Calculated properties

We ran r²SCAN with HSE06 band edges on 1:2 ordered perovskite barium magnesium niobate and found that its p-type doping limit above the VBM is 1.49 eV and its n-type doping limit below the CBM is -0.32 eV.